DFT results

crystal & symmetry & case & functional & remark & local magnetic moment on the Nb atom in charge state -1, within its PAW sphere [μ_B] \\
\hline
ordered In0.25Al0.75P & P-43m & Al-site Nb, chemically ordered alloy & r²SCAN & the spin is unsure & 1.59 \\